DFT results

Au2InSn3 [#187] by TPSS => DOS near EF (about ±0.4 eV) 0.456 states/eV per atom
NaMn3O6 [C2/m] by DFT (r2SCAN) => cell length a 4.901 Å, cell length b 8.477 Å, c-axis lattice parameter 5.874 Å, crystal density 4.020 g/cm^3, ⟨dNN⟩ 1.960 Å, conventional unit-cell parameter β 106.1 deg
Fr2TlTaO4 [#44], S-on-O substitution (5-fold site), doped with 3.12% sulfur by DFT (PBEsol) (remark: doubtful: the cell isn't fully relaxed) => calculated maximum gap around the Fermi energy 3.463 eV, calculated occupied-unoccupied gap 3.463 eV
U3H2O10 [#2] by DFT (PBEsol) => cell length a 5.452 Å, cell length b 5.876 Å, c-axis lattice parameter 7.396 Å